DFT results

## LaYAl₂O₆ (space group #155)
DFT (r2SCAN) results
computed band gap: 5.14 eV

## willemite-II silicon nitride, at 20 GPa
DFT (PBE) results
computed band gap: 4.21 eV
experiment: Si3N4 (amorphous) at ambient pressure: band gap 5.0 eV (approximate value)